Computed values

a free-standing (111) film of 10 cation layers cut from monoclinic (P21/c) Hf0.5Zr0.5O2, Hf and Zr in alternate planes, bare; r2SCAN+rVV10 (remark: not checked against measurements); mean cation Bader charge in cation layer 1 (counted from the face with the higher vacuum level) 2.62 e; mean cation Bader charge in cation layer 2 (counted from the face with the higher vacuum level) 2.66 e; mean cation Bader charge in cation layer 3 (counted from the face with the higher vacuum level) 2.66 e; mean cation Bader charge in cation layer 4 (counted from the face with the higher vacuum level) 2.66 e; mean cation Bader charge in cation layer 5 (counted from the face with the higher vacuum level) 2.66 e; mean cation Bader charge in cation layer 6 (counted from the face with the higher vacuum level) 2.66 e
freestanding ZrO2 membrane with (001) faces and 2 cation layers, derived from the antipolar orthorhombic Pbca polymorph, Miller indices referred to a 10.1 × 5.3 × 5.1 Å cell, clean surface; r2SCAN+rVV10 (remark: not checked against measurements; the film left that phase as it relaxed, and what it became depends on the search); mean cation Bader charge in cation layer 1 (counted from the surface, mean of both faces) 2.60 e
isolated HfO2(111) slab of 4 cation planes constructed from the rhombohedral R3 phase, planes indexed in a 5.1 Å × 5.1 Å × 5.1 Å cell, no surface passivation, +/− faces refer to the polarization as cleaved; r2SCAN+rVV10 (remark: not checked against measurements; the film left that phase as it relaxed, and what it became depends on the search); mean cation Bader charge in cation layer 1 (counted from the polarization's positive face) 2.63 e; mean cation Bader charge in cation layer 2 (counted from the polarization's positive face) 2.66 e; mean cation Bader charge in cation layer 3 (counted from the polarization's positive face) 2.66 e; mean cation Bader charge in cation layer 4 (counted from the polarization's positive face) 2.64 e